{"compound": "tetragonal (P42/nmc) Hf0.5Zr0.5O2:Sr with Sr at a cation-site fraction of 3.12% and compensating V_O at an O-site fraction of 1.56%", "system": "clamped to the polar phase's (001) plane at -3% biaxial strain, in its own lowest orientation, one quasi-random Zr16Hf15SrO63 cell", "method": "r²SCAN+rVV10", "average Bader charge per Sr atom [e]": 1.58, "average Bader charge per Hf atom [e]": 2.73}